Task: estimate the HSE06 result for Y2Ge3 (No. 71).
Answer: density of electronic states g(E) within roughly 0.4 eV on either side of the Fermi level 0.284 states/eV per atom

Q: What does EAM (force field) give for FeCo4Pt5 (Pmmm) (remark: without LO-TO splitting)?
A: The highest optical phonon frequency at Γ is 243 cm-1.

Q: What does PBEsol give for Sn5CdSe6 (No. 12) (remark: without LO-TO splitting)?
A: The highest optical phonon frequency at Γ is 143 cm-1.

Task: estimate the MACE-MPA-0 (machine-learned potential) result for Cu4RuTa (No. 216).
Answer: E_f -0.02 eV/atom

Task: estimate the r2SCAN result for ZrHf2N (No. 65).
Answer: V/N 17.7 Å³ per atom

Q: What does v2-sregTM give for Zr2HfN (No. 71)?
A: The theoretical VBM–CBM gap is 0.00 eV.

Q: What does HSE06 give for C substituting for N in Fe3PtN (R-3m) (1 in 7)?
A: The total spin magnetic moment of the cell is 65.36 μ_B and the largest on-site spin moment is 3.171 μ_B.

Q: What does TM give for neutral Ta on the Pt site in PtTa (No. 129) (Pt-rich environment, 32 atoms per supercell) (remark: doubtful: it includes the strain energy of another functional's geometry)?
A: The E_f is 3.25 eV.

Task: estimate the r2SCAN result for ordered Cd0.6Zn0.4Se0.4Te0.6 (No. 160).
Answer: V/N 29.9 Å³ per atom

Task: estimate the r2SCAN result for a film with its surfaces parallel to the (101) planes of SnInCu (film thickness ~11 Å, {111}-oriented with respect to the parent cubic axes).
Answer: workfunction 4.27 eV

Task: estimate the HSE06 result for a (110) slab of ZnIrMg (No. 107) (17.8 Å thick).
Answer: theoretical VBM–CBM gap 0.00 eV

Task: estimate the LDA result for Cl on the S site in LaSAt (No. 166) (sublattice concentration 1/8) (remark: doubtful: the moment doesn't fit the electron count, so bands are partly filled on this k-mesh).
Answer: total spin magnetic moment of the cell 0.564 μ_B and largest on-site spin moment 0.106 μ_B